Computed values

crystal & functional & remark & result \\
\hline
H_O (one H on an O site) in amorphous In-W-Zn oxide with In:W:Zn = 3:1:2 & HISS & a learned potential made the glass; not checked against measurements & standard deviation over sites of the reaction energy per H of filling the vacancy from H2 gas (charge 0 when empty and +1 when filled, Fermi level at the conduction band minimum) 0.30 eV; standard deviation over sites of the reaction energy per H of filling the vacancy from H2 gas (charge +2 when empty and +1 when filled, Fermi level at the conduction band minimum) 0.63 eV \\
H_O in a-InWO (In:W = 14:1) & HSE06 & a learned potential made the glass; not checked against measurements; only 6 of 12 sites gave a value & standard deviation over sites of the reaction energy per H of filling the vacancy from H2 gas (charge +2 when empty and +1 when filled, Fermi level at the conduction band minimum) 0.22 eV \\
H_O in a-InGeO (In:Ge = 5:1) & HISS & a learned potential made the glass; not checked against measurements & standard deviation over sites of the reaction energy per H of filling the vacancy from H2 gas (charge 0 when empty and +1 when filled, Fermi level at the conduction band minimum) 0.39 eV; standard deviation over sites of the reaction energy per H of filling the vacancy from H2 gas (charge +2 when empty and +1 when filled, Fermi level at the conduction band minimum) 0.48 eV \\
an O vacancy holding one H in amorphous Al-Sn-Zn oxide (Al:Sn:Zn = 1:2:4) & DD-PBE0 & a learned potential made the glass; not checked against measurements & standard deviation over sites of the reaction energy per H of filling the vacancy from H2 gas (charge 0 when empty and +1 when filled, Fermi level at the conduction band minimum) 0.46 eV; standard deviation over sites of the reaction energy per H of filling the vacancy from H2 gas (charge +2 when empty and +1 when filled, Fermi level at the conduction band minimum) 0.30 eV \\